RPBE gives a Ge dangling bond backed by two Si and one Ge near the interface of SiO2 on relaxed Si0.75Ge0.25(001) (1.4 Å into the Si0.75Ge0.25 from interface 1, total charge 0, reaction: Ge• + HF → Ge-F + H) (remark: one path at one site in one model; the released atom ends up bonded, not free; not checked against measurements) a forward activation energy of 1.42 eV, a back-reaction barrier, Eb,rev of 0.83 eV and a total-energy change from initial to final state of 0.60 eV.
HSE06 predicts that a Si dangling bond (backed by three Si, a centre of the Pb family) near the interface of interface between SiO2 and Si(001) (0.9 Å into the Si from interface 1, total charge 0, reaction: Si-H + H2O → Si-OH + H2) (remark: one path at one site in one model; the reactants have a lower arrangement; not checked against measurements) has a forward activation energy of 1.34 eV and a total-energy change from initial to final state of -0.61 eV.